Calculated properties

crystal & functional & breaking Ta-C bond distance at the TS [angstrom] & transition-state imaginary-mode wavenumber with immobile slab atoms, sign dropped [cm⁻¹] & total net Bader charge of the adsorbed species in the TS geometry [e] & zero-point vibrational energy correction to the forward reaction barrier [eV] \\
\hline
*Ta(C2H4)Br4 → *TaBr4 + *C2H4 on the Al-terminated (110) facet of Al3Ta & rev-vdW-DF2 & 2.56 & 127 & -1.61 & 0.03 \\